Compound & Symmetry & Case & Method & Remark & Result \\
\hline
4H-SiC & - & antisite Si on the C sublattice complexed with O in an interstitial position (Si$_\text{C}$–O$_\text{i}$), global-minimum configuration found for each charge state & r²SCAN & not checked against measurements & algebraically smallest eigenvalue of P$_{ij}$, the elastic dipole tensor, in the +2 charge state with E$_{F}$ at the valence-band edge (positive if the crystal expands) 6.1 eV; intermediate principal value of the elastic dipole tensor (positive = expansive) for charge state +2, Fermi level at the VBM 27.6 eV; largest principal value of the elastic dipole tensor in charge state +2 with the Fermi level at the VBM (positive for lattice expansion) 40.9 eV \\
rhombohedral LaAlO$_{3}$ & No. 167 & Fe atom occupying an Al lattice site (Fe$_\text{Al}$), global-minimum configuration found for each charge state & r²SCAN & rough, as the host's stress is far from linear; the supercell may bias an open shell's anisotropy; not checked against measurements & algebraically smallest eigenvalue of P$_{ij}$, the elastic dipole tensor, in the -1 charge state with E$_{F}$ at the valence-band edge (positive if the crystal expands) 8.9 eV; intermediate principal value of the elastic dipole tensor (positive = expansive) for charge state -1, Fermi level at the VBM 13.8 eV; largest principal value of the elastic dipole tensor in charge state -1 with the Fermi level at the VBM (positive for lattice expansion) 15.8 eV \\
monoclinic HfO$_{2}$ & No. 14 & In atom occupying a Hf lattice site complexed with Li in an interstitial position (In$_\text{Hf}$–Li$_\text{i}$), global-minimum configuration found for each charge state & HSEsol & the supercell may bias an open shell's anisotropy; not checked against measurements & algebraically smallest eigenvalue of P$_{ij}$, the elastic dipole tensor, in the +1 charge state with E$_{F}$ at the valence-band edge (positive if the crystal expands) 3.2 eV; intermediate principal value of the elastic dipole tensor (positive = expansive) for charge state +1, Fermi level at the VBM 7.6 eV; largest principal value of the elastic dipole tensor in charge state +1 with the Fermi level at the VBM (positive for lattice expansion) 11.0 eV \\
C & No. 227 & substitutional Ge complexed with interstitial C (Ge$_\text{C}$–C$_\text{i}$), global-minimum configuration found for each charge state & r²SCAN & the spin is unsure & lowest eigenvalue of the elastic dipole tensor in charge state 0 (positive for lattice expansion) 42.2 eV; P$_{2}$ (q = 0), elastic dipole tensor eigenvalue with P$_{1}$ ≤ P$_{2}$ ≤ P$_{3}$ (positive for expansion) 47.5 eV; largest principal value of the elastic dipole tensor in charge state 0 (positive for lattice expansion) 93.1 eV \\
N2 O1 Si2 & No. 36 & Ni in an interstitial position (Ni$_\text{i}$), in the most stable geometry along its diffusion pathway & DD-r2SCAN & a rival form or path lies close; not checked against measurements & lowest eigenvalue of the elastic dipole tensor in charge state 0 (positive for lattice expansion) -2.2 eV; P$_{2}$ (q = 0), elastic dipole tensor eigenvalue with P$_{1}$ ≤ P$_{2}$ ≤ P$_{3}$ (positive for expansion) 0.1 eV; largest principal value of the elastic dipole tensor in charge state 0 (positive for lattice expansion) 1.3 eV \\
diamond-cubic Ge & No. 227 & substitutional C complexed with substitutional S (C$_\text{Ge}$–S$_\text{Ge}$), global-minimum configuration found for each charge state & DD-r2SCAN & - & algebraically smallest eigenvalue of P$_{ij}$, the elastic dipole tensor, in the +1 charge state with E$_{F}$ at the valence-band edge (positive if the crystal expands) -13.6 eV; intermediate principal value of the elastic dipole tensor (positive = expansive) for charge state +1, Fermi level at the VBM -13.6 eV; largest principal value of the elastic dipole tensor in charge state +1 with the Fermi level at the VBM (positive for lattice expansion) 5.0 eV \\
alpha-Al$_{2}$O$_{3}$ & - & Cl atom occupying an O lattice site complexed with a F atom occupying an O lattice site (Cl$_\text{O}$–F$_\text{O}$), global-minimum configuration found for each charge state & r²SCAN & not checked against measurements & lowest eigenvalue of the elastic dipole tensor in charge state 0 (positive for lattice expansion) 19.5 eV; P$_{2}$ (q = 0), elastic dipole tensor eigenvalue with P$_{1}$ ≤ P$_{2}$ ≤ P$_{3}$ (positive for expansion) 30.9 eV; largest principal value of the elastic dipole tensor in charge state 0 (positive for lattice expansion) 40.4 eV \\
hexagonal La2O3 & P-3m1 & F on O's site next to Hf on La's site, in its lowest form at each charge & DD-r2SCAN & not checked against measurements & algebraically smallest eigenvalue of P$_{ij}$, the elastic dipole tensor, in the +2 charge state with E$_{F}$ at the valence-band edge (positive if the crystal expands) -8.7 eV; intermediate principal value of the elastic dipole tensor (positive = expansive) for charge state +2, Fermi level at the VBM -6.5 eV; largest principal value of the elastic dipole tensor in charge state +2 with the Fermi level at the VBM (positive for lattice expansion) -2.6 eV \\